Simulation summary

We ran PET-OMat-S (machine-learned potential) on Al5In2As4P3 [R3m] and found that its elastic constant C44 is 32.87 GPa, its Poisson's ratio (Hill average) is 0.264, its Vickers hardness (empirical estimate) is 5.578 GPa, its longitudinal speed of sound in a polycrystal is 5.537 km/s, its transverse speed of sound in a polycrystal is 3.136 km/s and its elastic Debye temperature is 360.4 K.
We ran PET-OMAD-S (machine-learned potential) on Al6P5As [P-4m2] and found that its elastic constant C44 is 54.04 GPa, its Poisson's ratio (Hill average) is 0.279, its Vickers hardness (empirical estimate) is 6.256 GPa, its longitudinal speed of sound in a polycrystal is 7.215 km/s, its transverse speed of sound in a polycrystal is 3.992 km/s and its elastic Debye temperature is 481.1 K.
When Ba4H4At3I [I4mm] is calculated with PET-MAD-S 1.6 (machine-learned potential), the elastic constant C44 is 14.06 GPa, the Poisson's ratio (Hill average) is 0.239, the longitudinal speed of sound in a polycrystal is 2.463 km/s, the transverse speed of sound in a polycrystal is 1.443 km/s and the elastic Debye temperature is 151.3 K.
When rubidium potassium beryllium arsenide (Rb2K2BeAs2) [R-3m] is calculated with PET-OMAD-S (machine-learned potential), the elastic constant C44 is 2.60 GPa, the Poisson's ratio (Hill average) is 0.341, the longitudinal speed of sound in a polycrystal is 2.893 km/s, the transverse speed of sound in a polycrystal is 1.420 km/s and the elastic Debye temperature is 144.4 K.
When Tl3CuSb2Te2 [P-4m2] is calculated with PET-OMAD-S (machine-learned potential), the elastic constant C44 is 20.56 GPa, the Poisson's ratio (Hill average) is 0.337, the longitudinal speed of sound in a polycrystal is 2.907 km/s, the transverse speed of sound in a polycrystal is 1.441 km/s and the elastic Debye temperature is 149.1 K.
When cesium thallium zirconium fluoride (CsTlZrF6) [P312] is calculated with PET-MAD-S 1.6 (machine-learned potential), the elastic constant C44 is 8.13 GPa, the Poisson's ratio (Hill average) is 0.328, the longitudinal speed of sound in a polycrystal is 2.370 km/s, the transverse speed of sound in a polycrystal is 1.199 km/s and the elastic Debye temperature is 139.7 K.
When Y2PdAg [P4/mmm] is calculated with PET-OMat-S (machine-learned potential), the elastic constant C44 is 32.65 GPa, the Poisson's ratio (Hill average) is 0.344, the longitudinal speed of sound in a polycrystal is 3.905 km/s, the transverse speed of sound in a polycrystal is 1.906 km/s and the elastic Debye temperature is 224.4 K.
We ran PBEsol on GaAlNP [P3m1] and found that its elastic constant C44 is 48.27 GPa, its Poisson's ratio (Hill average) is 0.298, its Vickers hardness (empirical estimate) is 7.718 GPa, its longitudinal speed of sound in a polycrystal is 6.830 km/s, its transverse speed of sound in a polycrystal is 3.662 km/s and its elastic Debye temperature is 489.0 K.
We ran PET-OMat-S+D3(BJ) (machine-learned potential) on B5PAs3Sb [R3m] and found that its elastic constant C44 is 104.8 GPa, its Poisson's ratio (Hill average) is 0.161, its Vickers hardness (empirical estimate) is 17.26 GPa, its longitudinal speed of sound in a polycrystal is 7.429 km/s, its transverse speed of sound in a polycrystal is 4.723 km/s and its elastic Debye temperature is 641.7 K.
We ran r²SCAN on the Nb-Pt-Cu-Al compound NbPtCuAl [F-43m] and found that its elastic constant C44 is 69.12 GPa and its Poisson's ratio (Hill average) is 0.417.
We ran PET-OMAD-S (machine-learned potential) on ZrTi4NbN6 [P3m1] and found that its elastic constant C44 is 188.6 GPa, its Poisson's ratio (Hill average) is 0.264, its longitudinal speed of sound in a polycrystal is 8.437 km/s, its transverse speed of sound in a polycrystal is 4.779 km/s and its elastic Debye temperature is 736.9 K.
We ran PET-OMat-S (machine-learned potential) on Cd3Zn5S8 [P3m1] and found that its elastic constant C44 is 21.65 GPa, its Poisson's ratio (Hill average) is 0.317, its longitudinal speed of sound in a polycrystal is 4.705 km/s, its transverse speed of sound in a polycrystal is 2.434 km/s and its elastic Debye temperature is 288.0 K.
When tungsten nickel gallium carbide (W4NiGaC2) [P-6m2] is calculated with PBEsol, the elastic constant C44 is 108.9 GPa, the Poisson's ratio (Hill average) is 0.326, the longitudinal speed of sound in a polycrystal is 5.143 km/s, the transverse speed of sound in a polycrystal is 2.614 km/s and the elastic Debye temperature is 373.4 K.
When YAu2Si2 [I4/mmm] is calculated with PET-OMAD-S (machine-learned potential), the elastic constant C44 is 52.47 GPa, the Poisson's ratio (Hill average) is 0.335, the longitudinal speed of sound in a polycrystal is 4.285 km/s, the transverse speed of sound in a polycrystal is 2.135 km/s and the elastic Debye temperature is 272.2 K.
We ran PET-OMAD-S (machine-learned potential) on Hg5S3Te2 [R3m] and found that its elastic constant C44 is 11.23 GPa, its Poisson's ratio (Hill average) is 0.377, its longitudinal speed of sound in a polycrystal is 2.873 km/s, its transverse speed of sound in a polycrystal is 1.277 km/s and its elastic Debye temperature is 139.9 K.
When Ba3La [P-6m2] is calculated with SevenNet-0 (machine-learned potential), the elastic constant C44 is 3.18 GPa, the Poisson's ratio (Hill average) is 0.337, the longitudinal speed of sound in a polycrystal is 1.923 km/s, the transverse speed of sound in a polycrystal is 0.955 km/s and the elastic Debye temperature is 84.28 K.